Calculated properties

monoclinic Pt3S2Se4 [C2/m, no. 12], atomically thin sheet, thickness 1 layer
functional: PBE+D3(BJ)
mean NN distance: 2.450 Å
thickness t measured between outermost atomic centres: 2.700 Å
lattice constant a: 6.316 Å
lattice parameter b: 10.95 Å

cubic lanthanum dodecaboride (LaB12) [Fm-3m, no. 225], (001) surface, 3.8 Å thick film
functional: DFT (PBE)
mean NN distance: 1.737 Å
slab thickness between the outermost nuclei: 2.013 Å
smallest interatomic separation: 1.565 Å

monoclinic Mo2S3Se [Cm, no. 8], atomically thin sheet, 2-layer stack
functional: rev-vdW-DF2
mean NN distance: 2.428 Å
thickness t measured between outermost atomic centres: 9.585 Å
average layer-to-layer distance: 6.292 Å

tetragonal TiIrO4 [I-4m2, no. 119], (100) surface, 7.7 Å thick film
functional: DFT (PBE)
mean NN distance: 1.907 Å
slab thickness between the outermost nuclei: 6.179 Å
smallest interatomic separation: 1.779 Å

tungsten (W), (111) surface, 6.4 Å thick film
functional: DFT (PBEsol)
mean NN distance: 2.618 Å
slab thickness between the outermost nuclei: 5.056 Å
smallest interatomic separation: 2.528 Å

orthorhombic TiNbSi4 [F222, no. 22], (110) surface, 8.4 Å thick film
functional: DFT (PBE)
mean NN distance: 2.514 Å
slab thickness between the outermost nuclei: 7.747 Å
smallest interatomic separation: 2.453 Å

monoclinic Bi4SSeTe4 [C2/m, no. 12], atomically thin sheet, 2-layer stack
functional: PBE+D3(BJ)
mean NN distance: 3.029 Å
thickness t measured between outermost atomic centres: 17.15 Å
average layer-to-layer distance: 9.920 Å

tetragonal CoAl4 [I4/m, no. 87], (001) surface, 5.7 Å thick film
functional: DFT (PBEsol)
mean NN distance: 2.535 Å
slab thickness between the outermost nuclei: 4.067 Å
smallest interatomic separation: 2.458 Å

tetragonal Pb4CdTe5 [I4/m, no. 87], (110) surface, 21.2 Å thick film
functional: DFT (r2SCAN)
mean NN distance: 3.042 Å
slab thickness between the outermost nuclei: 19.57 Å
smallest interatomic separation: 2.843 Å

monoclinic BaNi2As2 [C2/m, no. 12], (001) surface, 11.7 Å thick film
functional: DFT (PBEsol)
mean NN distance: 2.482 Å
slab thickness between the outermost nuclei: 10.67 Å
smallest interatomic separation: 2.259 Å

rhombohedral Zn5Se2Te3 [R3m, no. 160], (11-20) surface, 8.5 Å thick film
functional: DFT (PBE)
mean NN distance: 2.532 Å
slab thickness between the outermost nuclei: 7.100 Å
smallest interatomic separation: 2.419 Å

tetragonal RuCuAl2 [P4/mmm, no. 123], (110) surface, 6.4 Å thick film
functional: DFT (LDA)
mean NN distance: 2.528 Å
slab thickness between the outermost nuclei: 4.337 Å
smallest interatomic separation: 2.489 Å